With r²SCAN, we obtain for a neutral Al vacancy (site 3 of 3) in Sr2MgAg3Al4 [P-4m2] (30-atom cell, from the pure elements) (remark: doubtful: it includes the strain energy of another functional's geometry) a formation energy of 0.24 eV.
Calculations on a neutral Si-on-vanadium antisite defect in MgVSiO5 [Cc, no. 9] (relative to the pure elements, supercell of 32 atoms) with PBEsol yield a formation energy of -0.84 eV.
With MACE-MPA-0 (machine-learned potential), we obtain for a neutral vanadium monovacancy (site 1 of 2) in V4Mo5 [C2/m, no. 12] (V-rich limit, 36-atom supercell) a formation energy of 3.41 eV.
With HSE06, we obtain for a neutral K monovacancy in KAlS2 [C2, no. 5] (relative to the pure elements, supercell of 32 atoms) (remark: doubtful: it includes the strain energy of another functional's geometry) a formation energy of 4.31 eV.
With SOGGA11, we obtain for a neutral H interstitial in TaW7 [P-4m2] (32-atom cell, W-rich) (remark: doubtful: it includes the strain energy of another functional's geometry) a formation energy of 0.37 eV.
With r²SCAN+D4, we obtain for a neutral In monovacancy (site 2 of 3) in In6NPAs4 [C2, no. 5] (relative to the pure elements, supercell of 36 atoms) a formation energy of 3.85 eV.
With HSE06, we obtain for a neutral In-on-Sr antisite defect in SrIn6Ga2 [P4/mmm, no. 123] (relative to the pure elements, supercell of 36 atoms) (remark: doubtful: it includes the strain energy of another functional's geometry) a formation energy of 2.10 eV.
With PBEsol, we obtain for a neutral Li-on-K antisite defect in KLiMgO2 [C2/m, no. 12] (relative to the pure elements, supercell of 30 atoms) a formation energy of -0.11 eV.
Calculations on a neutral native O interstitial in lacroixite (NaAlPO4F) (relative to the pure elements, supercell of 48 atoms) with SevenNet-l3i5 (machine-learned potential) yield a formation energy of 2.35 eV.
Calculations on a neutral As monovacancy (site 3 of 4) in In3Ga2As4Sb [Cm, no. 8] (relative to the pure elements, supercell of 30 atoms) with HSE06 (remark: doubtful: it includes the strain energy of another functional's geometry) yield a formation energy of 3.11 eV.
With PBEsol, we obtain for a neutral Sb monovacancy in Ra2MgSb2 [Ibam, no. 72] (relative to the pure elements, supercell of 30 atoms) a formation energy of 3.02 eV.
Calculations on a neutral Nb monovacancy in Ba2BiNbO6 [I4/m, no. 87] (relative to the pure elements, supercell of 40 atoms) with optB86b-vdW (remark: doubtful: it includes the strain energy of another functional's geometry) yield a formation energy of 11.28 eV.